Computed values

formula  space group  method  E_above_hull [meV atom⁻¹]  cohesive energy (E_coh) [eV per atom]  volumetric mass density [g/cm³]  SOC-corrected formation energy [eV per atom]
RuTe8Cl2  C2/c  r2SCAN+rVV10  14  2.96  6.10  -0.288